Calculated properties

## Zr₅Cd [P4/mmm, #123]
PET-MAD-S 1.6 (machine-learned potential) results
elastic stiffness c44: 50.20 GPa
Hill-averaged Poisson ratio: 0.357
longitudinal acoustic velocity (polycrystalline average): 3.925 km s⁻¹
aggregate shear-wave velocity VS: 1.849 km s⁻¹
elastic Debye temperature θD: 218.3 K

## SrGeO2 [Pmmn]
MACE-MPA-0 (machine-learned potential) results
remark: doubtful: it relaxed to a cell whose proportions differ from the given one's by over 8%
formation energy per atom: -2.2 eV atom⁻¹

## B₂AsP [Pmc2₁, #26]
r2SCAN+D3(BJ) results
remark: doubtful: it includes the strain energy of another functional's geometry
energy relative to the composition-weighted average of BP and BAs in their P63mc forms: 7.697 meV/atom

## Sc₂S [P3̄m1, #164], +2.4% [11̄00] uniaxial strain
r2SCAN results
a: 3.600 Å
c: 5.711 Å
mass per unit volume: 3.208 g/cm^3
mean nearest-neighbour (NN) spacing: 2.565 Å
shortest S nearest-neighbour distance: 2.565 Å
longest center-to-vertex distance in the S coordination polyhedron: 2.576 Å

## Cs₂CaCd₂Se₄ [C2/m, #12], ε_biax = -2% in the (010) plane
PBEsol results
remark: without LO-TO splitting
maximum zone-center phonon frequency (no LO-TO splitting): 214 cm^-1

## CdO [I4/m, #87], uniaxial [100] strain of +3.6%, laterally clamped
r2SCAN results
strain energy: 8.832 meV/atom
uniaxial stress σ (positive in tension): 4.078 GPa

## Bi4S3SeTe2 [R3m]
PET-MAD-S 1.6+D3(BJ) (machine-learned potential) results
elastic stiffness c44: 19.47 GPa
Hill-averaged Poisson ratio: 0.268

## RbBaSb [F-43m]
HSE06 results
calculated bandgap: 1.6 eV

## Hf₈AlPb₃ [P422, #89]
LDA results
remark: doubtful: it includes the strain energy of another functional's geometry
energy relative to the composition-weighted average of Hf₂Pb and Hf₂Al in their I4/mcm forms: -32.09 meV/atom

## ordered Sn₀.₁₂₅Ge₀.₂₅Si₀.₆₂₅ [P3m1, #156]
LDA results
frequency of the lowest Γ-point optical mode (negative values denote imaginary frequencies): 50.02 cm^-1

## ordered AgGaTe₀.₅Se₁.₅ [C2, #5]
LDA results
remark: doubtful: the gap is so narrow that the bands may be crossed or inverted
calculated bandgap: 0.1 eV

## MoPt2-type VNi₂, +3% [001] uniaxial strain
HSE06 results
density of states within about 0.2 eV of the Fermi energy: 0.587 states/eV per atom
average Fermi velocity: 5.047 10⁵ m/s
strain energy: 7.044 meV/atom
uniaxial stress σ (positive in tension): 6.649 GPa

## Mg2Cd3S5 [R-3m]
optB88-vdW results
volume: 20 Å3/atom

## Si₃C [C2/m, #12], ε_biax = -0.75% in the (001) plane
PBEsol results
volume: 14 Å3/atom

## Ca₄GeAs [P4/mmm, #123]
PET-OMat-S (machine-learned potential) results
elastic stiffness c44: 17.89 GPa
Hill-averaged Poisson ratio: 0.225
longitudinal acoustic velocity (polycrystalline average): 4.952 km s⁻¹
aggregate shear-wave velocity VS: 2.951 km s⁻¹
elastic Debye temperature θD: 313.0 K

## CaAgSeI [R-3m]
rVV10 results
volume: 30 Å3/atom